formula  space group  system  theory  remark  result
Cu2ZnSnTeSe3  #1  -  a search for surface states (r2SCAN+rVV10)  may differ on a face or cut of like energy; a narrow gap among heavy atoms, without spin-orbit coupling  theoretical combined extension of occupied and unoccupied surface states into the gap 0.12 eV
DyWB4  #55  -  a search for surface states (r2SCAN)  may differ on a face or cut of like energy; 4f levels left out  theoretical combined extension of occupied and unoccupied surface states into the gap 0.26 eV
ReAlGe  I4mm  -  a search for surface states (r2SCAN+rVV10)  may differ on a face or cut of like energy  theoretical combined extension of occupied and unoccupied surface states into the gap 0.24 eV
ZnInAsSe  #31  -  a search for surface states (r2SCAN+rVV10)  -  theoretical combined extension of occupied and unoccupied surface states into the gap 0.01 eV; theoretical extent of occupied surface states into the band gap 0.01 eV; theoretical extension of empty surface states into the gap from the conduction band edge 0.00 eV
Hg2BeTe3  Cc  -  a search for surface states (r2SCAN)  may differ on a face or cut of like energy  theoretical combined extension of occupied and unoccupied surface states into the gap 0.00 eV; theoretical extent of occupied surface states into the band gap 0.00 eV; theoretical extension of empty surface states into the gap from the conduction band edge 0.00 eV
CuTaO3  #12  face: (0 0 1)  a search for surface states (r2SCAN)  -  theoretical combined extension of occupied and unoccupied surface states into the gap 0.02 eV; theoretical extent of occupied surface states into the band gap 0.02 eV; theoretical extension of empty surface states into the gap from the conduction band edge 0.00 eV
AgCdInS3  #9  -  a search for surface states (r2SCAN+rVV10)  -  theoretical combined extension of occupied and unoccupied surface states into the gap 0.01 eV; theoretical extent of occupied surface states into the band gap 0.01 eV; theoretical extension of empty surface states into the gap from the conduction band edge 0.00 eV
Cu2CdSnTe2S2  C2  -  a search for surface states (r2SCAN+rVV10)  -  theoretical combined extension of occupied and unoccupied surface states into the gap 0.00 eV; theoretical extent of occupied surface states into the band gap 0.00 eV; theoretical extension of empty surface states into the gap from the conduction band edge 0.00 eV